Simulation summary

DFT-PBEsol run on B3 Nb2 Zr2 (C2/m, No. 12) finished: cell volume per atom = 15 Å³/atom
DFT-HSE06 run on Ge1 O8 Pb3 (P2, No. 3) finished: calculated band gap = 0.6 eV
PBE0@PBE run on 1T-HfS2 (P-3m1), sheet, 1 layer finished: calculated smallest direct gap = 3.850 eV
r2SCAN+D4 run on InGa4P4Sb (Imm2), neutral Ga vacancy (next to 3 P and 1 Sb), 30-atom cell, from the pure elements finished: formation energy = 1.8 eV